Calculated properties

[r2SCAN+rVV10] borophosphosilicate glass with a 3:2:14 molar ratio of boron to phosphorus to silicon (model composition Si28B6P4O75), reaction P=O + HCl → P(Cl)-OH of one molecule with one P=O bond, at one 1.45 Å bond picked for a low transition state, with the attacked P bonded to 4 O, and the double bond's O to 1 P, at the transition state (remark: the glass is a bond-switching model; the highest of 2 saddles): atoms-in-molecules (AIM) charge on the P undergoing attack = 3.73 e, net charge of the double-bond O atom (Bader partitioning) = -1.40 e, Bader charge of the molecule-derived Cl = -0.68 e, atoms-in-molecules (AIM) net charge of the transferred hydrogen = 0.67 e